O3/fluorinated hexagonal La2O3(0001), 15.0 nm⁻² F (molecular adsorption, coverage 0.83 nm⁻²) was studied in HSE06-D3//r²SCAN+rVV10 (remark: not checked against measurements; one of several forms of this termination; the surface is metastable, as it has a lower form; a bond of the surface opens), where its adsorption energy, negative when adsorption is favourable equals -0.32 eV.